Calculated properties

Within vdW-DF-C09, orthorhombic Cu5Ti (Cmmm) is found to have a calculated band gap of 0.00 eV.

monoclinic Al3Ag2CuO6 (C2/m) was studied in r²SCAN (remark: doubtful), where its harmonic average of the effective mass of holes over crystal directions equals 3.021 mₑ.